{"compound": "2H-silicon carbide", "space_group": "No. 186", "system": "Ge substitutional on C, substituted fraction x = 1/18", "method": "GGA-PBEsol", "lattice constant a [Å]": 3.121, "lattice constant c [Å]": 5.131, "mean distance from the doped site to its 4 nearest neighbours [Å]": 2.185, "change in volume per atom [%]": 4.476}